## TiO [P-62m], Pb_Ti (6-fold site), x_Pb = 5.56%
DFT (PBEsol) results
average DOS within approximately ±0.4 eV of the Fermi level: 0.215 states/eV per atom

## YScInN3 [P3m1], Hg_In, substituted fraction x = 1/4
DFT (PBEsol) results
remark: doubtful
substitution energy E_sub: 3.04 eV

## GeSiO4 [P21/c]
HSE06@PBE results
calculated largest eigenvalue gap in the neighborhood of the Fermi level: 4.575 eV
calculated energy separation between the highest filled and lowest empty states: 4.575 eV

## ordered Hf0.8Zr0.2Se2 [P-3m1]
PET-OMat-S+D3(BJ) (machine-learned potential) results
E_form: -1.34 eV per atom

## Co2ZrSi2 (100) surface [I4/mmm], 7.4 Å slab
DFT-LDA results
average DOS within approximately ±0.2 eV of the Fermi level: 0.987 states/eV per atom

## ordered W0.25Mo0.75N [P-3m1], V_W[0], relative to the pure elements, supercell of 32 atoms
WC results
remark: doubtful: it includes the strain energy of another functional's geometry
defect formation energy: -0.56 eV

## LaGd3O6 [Pm], As_O (site 1 of 6), substituted fraction x = 1/18
DFT (r2SCAN) results
net μ_spin per cell: 64 Bohr magnetons
highest spin magnetic moment among all atomic sites: 6.868 Bohr magnetons

## BiTeI [P63mc], sheet, 4 layers
PBE+D3(BJ) results
remark: doubtful
ionization potential: 4.22 eV